DFT results

compound	case	theory	remark	result
SiMeCl3 adsorbed on bare RuAl(110)	undissociated, 1.00 molecules/nm²	rev-vdW-DF2	at best metastable, as a reacted form is lower in r2SCAN+rVV10	shortest bond from adsorbate Cl to surface Ru 2.62 Å
AlCl3 on θ = 0.25 ML O (hcp hollows, 2×2) on Ru(0001)	undissociated, 0.99 molecules/nm²	r2SCAN+rVV10	-	shortest bond from adsorbate Cl to surface Ru 2.49 Å; shortest bond from adsorbate Al to surface O 1.79 Å; largest Δd(Al-Cl) on adsorption 0.182 Å